{"formula": "hexagonal SrTa4O11", "sg": "P6322", "xc": "MS0", "calculated max. energy gap near E_F [eV]": 3.918, "calculated HOMO-LUMO gap [eV]": 3.918}